First-principles data

formula  space group  method  calculated band gap [eV]
ZrW2N4  Pbcn  HSE  1.24